Simulation summary

Within HSE06, Ag3SbSe4 (Pmn21, no. 31) is found to have a cell volume per atom of 28.0 Å3/atom.

Within r2SCAN, PdIn6Sn2 (Amm2, no. 38) is found to have a cell volume per atom of 24.9 Å3/atom.

Within r2SCAN, BaAuTl3 (I4mm, no. 107) is found to have a cell volume per atom of 30.4 Å3/atom.

HfZr3N2 (P-3m1, no. 164) (no spin) was studied in r2SCAN, where its cell volume per atom equals 16.2 Å3/atom.

Within r2SCAN, Mn4FeGe (C2/m, no. 12) is found to have a cell volume per atom of 13.5 Å3/atom.

Ca3Os4Si4 (I-43m, no. 217) was studied in r2SCAN, where its cell volume per atom equals 18.7 Å3/atom.

Within PBEsol, Ta4MoAs4 (I4/m) is found to have a cell volume per atom of 17.8 Å3/atom.

Within r2SCAN, Pr2BeSb4 (P-4m2, no. 115) is found to have a cell volume per atom of 26.8 Å3/atom.